Q: What does LDA give for neutral Cu on the Pd site (Cu(Pd)) in Pd4Cu5 (Immm, no. 71) (27-atom simulation cell)?
A: The density of states N(E) averaged over approximately E_F ± 0.4 eV is 0.522 states/eV per atom.

Q: What does PBEsol give for UIrGa5 (P4/mmm, no. 123)?
A: The density of states N(E) averaged over approximately E_F ± 0.4 eV is 0.847 states/eV per atom.

Task: estimate the r²SCAN result for the neutral Cr vacancy (V(Cr)) (14-fold site) in Mo4Cr5 (I4/mmm, no. 139) (27-atom simulation cell).
Answer: density of states N(E) averaged over approximately E_F ± 0.4 eV 0.737 states/eV per atom

Task: estimate the HSE06 result for TaZn2Ga4 (I4/mmm, no. 139).
Answer: density of states N(E) averaged over approximately E_F ± 0.4 eV 0.303 states/eV per atom

Q: What does HSE06 give for neutral W on the Pt site (W(Pt)) (site 2 of 5) in WPt14Pd (P4/mmm, no. 123) (32-atom simulation cell)?
A: The density of states N(E) averaged over approximately E_F ± 0.4 eV is 0.818 states/eV per atom.

Q: What does HISS give for Pt replacing Pd (Pt(Pd)) (11-fold site) in Pd5AuAs (P4/mmm, no. 123) (substitution level 1/20)?
A: The density of states N(E) averaged over approximately E_F ± 0.4 eV is 0.319 states/eV per atom.

Task: estimate the vdW-DF result for a neutral Au interstitial in AuAg12In2Sn (P4mm) (32-atom cell).
Answer: density of states N(E) averaged over approximately E_F ± 0.4 eV 0.275 states/eV per atom

Task: estimate the BLYP result for CrPd6Sn (P4/mmm, no. 123).
Answer: density of states N(E) averaged over approximately E_F ± 0.4 eV 0.927 states/eV per atom, spin polarization ratio near the Fermi energy 43.97 % and largest local spin magnetic moment μ_spin 3.043 μ_B

Task: estimate the AM05 result for Hf replacing Zr (Hf(Zr)) (14-fold site) in Zr6TiBi2 (P-62m, no. 189) (Hf doping level: 16.7%).
Answer: density of states N(E) averaged over approximately E_F ± 0.4 eV 0.795 states/eV per atom

Task: estimate the PBEsol result for Sc2SbTe (R3m, no. 160).
Answer: density of states N(E) averaged over approximately E_F ± 0.4 eV 0.535 states/eV per atom

Task: estimate the mBEEF result for a neutral interstitial N atom (N(i)) in Mg15Bi (P-6m2, no. 187) (32-atom simulation cell).
Answer: density of states N(E) averaged over approximately E_F ± 0.4 eV 0.385 states/eV per atom

Q: What does HSE06 give for Sb replacing Si (Sb(Si)) (next to 4 Hf and 4 Si) in HfSi2 (C2/c, no. 15) (substitution level 1/20)?
A: The density of states N(E) averaged over approximately E_F ± 0.4 eV is 0.257 states/eV per atom.